Calculated properties

- gas-phase reaction CH3CH2N(CH3)CH3 → HN(CH3)2 + C2H4: CCSD(T)//PBE0-D3(BJ) (remark: not checked against measurements) molar reaction enthalpy at 298 K 85.6 kJ/mol